* 4H-SiC (P63mc) with Se on 1.56% of the Si sites (7.6×10²⁰ cm⁻³), periodic array of neutral dopants, site beside 4 C (quasi-cubic), at the undoped r2SCAN lattice, site symmetry 3m, no spin-orbit coupling: TASK on r2SCAN geometries (remark: not checked against measurements; another form is close in energy, and other methods may prefer it) mean energy of the Se p level in the conduction band (above the valence band edge) 3.32 eV, bottom of the Se p level in the conduction band (above the valence band edge) 3.17 eV, top of the Se p level in the conduction band (above the valence band edge) 3.48 eV, filling of the Se p level in the conduction band 0.0 %, share on Se of the Se p level in the conduction band 29 %